DFT results

Within r²SCAN with HSE06 band edges, Ta on In's site in Ba2InTaO6 (Fm-3m) (in the growth that favours it most) (remark: further charges may be stable) is found to have a defect formation energy of the +2 charge state for EF at the valence band edge of -6.90 eV, a defect formation energy of the +1 charge state for EF at the valence band edge of -2.21 eV, a defect formation energy of the 0 charge state for EF at the valence band edge of 2.53 eV, a defect formation energy of the -1 charge state for EF at the valence band edge of 7.31 eV, a defect formation energy of the -3 charge state for EF at the valence band edge of 18.08 eV and a defect formation energy of the -4 charge state for EF at the valence band edge of 23.57 eV.
Within hybrid DFT (HSE06), the (10-14) facet of BiLiF6 (R-3, no. 148) (terminated by a half-occupied layer of F over a half-occupied layer of F and LiBiF2, from the bulk band edges) is found to have an E_vac − E_VBM of 12.33 eV.
Within r²SCAN+rVV10 with HSE06 band edges, an O self-interstitial in S2I2O11 (P2_1/c, no. 14) (reservoirs: phases into which the host would decompose) is found to have a defect formation energy of the +2 charge state for EF at the valence band edge of -2.02 eV, a defect formation energy of the +1 charge state for EF at the valence band edge of -0.47 eV, a defect formation energy of the -1 charge state for EF at the valence band edge of 3.78 eV and a defect formation energy of the -2 charge state for EF at the valence band edge of 5.93 eV.
The (510) surface of Zn4MnS5 (Cm) (ending in Zn4MnS5 over Zn4MnS5, from the bulk band edges) was studied in hybrid DFT (HSE06), where its E_vac − E_VBM equals 6.65 eV.
Within hybrid DFT (HSE06), the (001) surface of Ca2FeSbO6 (P21/c) (ending in 2 O over FeSb, from the bulk band edges) is found to have an electron affinity of 3.50 eV.
Within DFT (r2SCAN), the (100) surface of Co2Pt (C2/m) (ending in CoPt over 2 Co) is found to have a sphere-integrated magnetic moment of the topmost cobalt atoms of 2.19 μB and a sphere-integrated magnetic moment of the topmost platinum atoms of 0.41 μB.
N on O's site in Ca2TiO4 (Pnma) (site 4c at 0.05 0.25 0.72, in the growth that favours it most) was studied in r²SCAN with HSE06 band edges (remark: further charges may be stable), where its ΔHf (EF = E_VBM + Eg/2) equals 2.30 eV.
A Si monovacancy in BaSi2P2 (P4_2mc, no. 105) (reduced coordinates (0.17, 0.5, 0.61), position 4e) was studied in r²SCAN with HSE06 band edges (remark: further charges may be stable), where its no. of unpaired e⁻ (charge +2) equals 0.00, its no. of unpaired e⁻ (charge +1) equals 1, its no. of unpaired e⁻ (charge 0) equals 0.00 and its no. of unpaired e⁻ (charge -2) equals 0.00.
Within hybrid DFT (HSE06), a pair made of Te-site As and Te-site As in sphalerite-type CdTe (remark: shallow levels aren't counted) is found to have a most positive stable net charge of 2 e and a lowest stable charge state of -2 e.
Within r²SCAN with HSE06 band edges, Ca on the Ge site in titanite-type CaGe2O5 (C2/c, no. 15) (at (0, 0, 0), Wyckoff 4a) is found to have an emission bandwidth at 300 K for electron capture by a center of charge -1 of 0.68 eV.
Within r²SCAN with HSE06 band edges, O-site N in scheelite-type VYO4 (remark: further charges may be stable) is found to have an E(0/-) - E_VBM of 2.12 eV and an E_CBM - E(0/-) of 2.28 eV.
Within r²SCAN with HSE06 band edges, Mg on the Sn site in Sn2MgO5 (Cmcm, no. 63) (at the defect's most favorable μ limit) (remark: further charges may be stable) is found to have a ΔHf (EF = E_VBM + Eg/2) of 2.69 eV.